First-principles data

r2SCAN+D3(BJ) predicts that TiWS₂Se₂ (P3̄m1) (-0.5% biaxial strain in the (0001) plane) has a volume of 19.7 Å³/atom. DFT (r2SCAN) gives a 2D slab of AlSe (-1% biaxial strain in its plane) an energy relative to the unstrained cell of 2.053 meV/atom and a mean in-plane stress, positive in tension of -1.068 N/m. r2SCAN+rVV10 predicts that ZrV₂Se₄Te₂ (P3m1) (spins alternating (10-10) planes) has a density of states within about 0.4 eV of the Fermi level of 0.567 states/eV per atom and a largest spin moment on one atom of 1.440 μB. DFT (PBEsol) gives CaSbAsO₆ (P312) a bulk modulus of 114 GPa. DFT (r2SCAN) predicts that K₂Pd₂CoS₄ (Fmmm) (no spin) (remark: doubtful: it includes the strain energy of another functional's geometry) has an energy relative to the ferromagnetic start of 585.9 meV per Co atom. PET-OMat-S (machine-learned potential) gives Co₄AgIr (P4/mmm) (remark: without LO-TO splitting) a highest zone-center phonon of 245 cm-1. DFT (r2SCAN) gives Nb₂V₃Fe (R3̄m) (+1.6% biaxial strain in the (0001) plane, other dimensions held) (remark: doubtful: the average over energy may be far from the value at the Fermi level itself, and can even change the other way) a density of states within about 0.2 eV of the Fermi level of 0.847 states/eV per atom. DFT (r2SCAN) predicts that Zr₂BAs (Cmcm) has an elastic Debye temperature of 469.9 K.